{"formula": "HgSe4Zn3", "sg": "Pmn2_1", "case": "substitutional Ag on the Hg site (Ag(Hg)), 1 out of 4", "xc": "GAM", "calculated width of the largest electronic gap close to EF [eV]": 0.934, "calculated E_gap (HOMO-LUMO) [eV]": 0.000}